First-principles data

Within rev-vdW-DF2 on r2SCAN+rVV10 geometries, single Nb atom on free-standing graphene with a six-atom vacancy (one ring removed) whose 6 edge atoms are each terminated by one F (remark: the same calculation in r2SCAN+rVV10 missed its lab check; a lower state that displaces an atom of the sheet isn't counted) is found to have a binding energy (at its deepest site, against the free atom, positive if bound) of 1.98 eV and an energy relative to an adatom on the pristine sheet (at its deepest site) of -0.51 eV. Within RPBE//rev-vdW-DF2, Pd₂N (Pnnm) (remark: not checked against measurements; counts from a falsely ferromagnetic state of an element; has imaginary modes) is found to have a harmonic free energy of formation at 200 °C (from solid Pd and N2 gas at 1 bar) of 0.814 eV/atom, a harmonic free energy of formation at 300 °C (from solid Pd and N2 gas at 1 bar) of 0.831 eV/atom and a harmonic free energy of formation at 400 °C (from solid Pd and N2 gas at 1 bar) of 0.848 eV/atom. Randomly placed interstitial O atoms in TaSi2 (P6222) (12.2 per 100 lattice sites) was studied in DFT (PBEsol) (remark: the interstitials may not be on their most stable site), where its shortest distance from O to the nearest O equals 2.33 Å, its shortest distance from O to the nearest Ta equals 2.00 Å, its shortest distance from O to the nearest Si equals 1.64 Å, its shortest distance from Ta to the nearest Ta equals 2.87 Å, its shortest distance from Ta to the nearest Si equals 2.40 Å and its shortest distance from Si to the nearest Si equals 2.32 Å. A Zn atom (neighbours O at 1.90, 1.90 and 2.11 Å; nearest metal Ga at 2.89 Å; 2.04 Å from the defect) at an O vacancy (charge +1; the missing O was bonded to 2 Ga and 1 Zn; nearest metals Ga at 1.8 Å, Zn at 2.0 Å, Ga at 2.7 Å, Ga at 3.2 Å and Ga at 3.7 Å) in a-GaZnO (Ga:Zn = 5:1) was studied in LAK on r2SCAN geometries (remark: not checked against measurements; a learned potential made the glass; the isotropic part lacks core polarization; this form is never the stable one in HSE06), where its isotropic ⁶⁷Zn hyperfine coupling equals 91.0 MHz, its principal ⁶⁷Zn hyperfine value (smallest in size) equals 84.0 MHz, its principal ⁶⁷Zn hyperfine value (middle in size) equals 87.0 MHz and its principal ⁶⁷Zn hyperfine value (largest in size) equals 103 MHz. Within B3LYP-D4/C-PCM, intermediate IM1 of aqueous-phase Si-N bond hydrolysis facilitated by H₂SO₄ in the Si3N4 model cluster SiF₃-NHSiH₃ (3 further explicit waters, etchant at 1 mol/L, its parts already together, associative path; at this point: adduct) is found to have a Si-N distance (bond to the leaving group) of 1.740 Å, a Si-O distance (new bond) of 1.721 Å and an angle between the new bond and the bond to the leaving group of 121 degrees. Within HSE06-D3(BJ) on r2SCAN+rVV10 geometries, one O2 molecule on free-standing pristine graphene (in its physisorption well) is found to have a net spin moment of 2 μB. Within PBEsol ΔSCF on r2SCAN geometries, fluorine incorporated on the oxygen sublattice (FO) in C-type scandium oxide (charge +1, atom: O with 4 Sc at 2.02 to 2.18 Å, 4.2 Å from the defect) (remark: such values missed their lab check) is found to have a core-level O 1s binding-energy shift (relative to the perfect crystal) of 0.42 eV. Interstitial cobalt (Coᵢ) in aluminum arsenide (AlAs) (with the pure elements as reservoirs) was studied in rev-vdW-DF2 with HSE06 band edges (remark: a lower state may be missing; not checked against measurements), where its formation energy with Fermi level in mid gap equals 1.92 eV and its most stable charge with Fermi level in mid gap equals 1 e.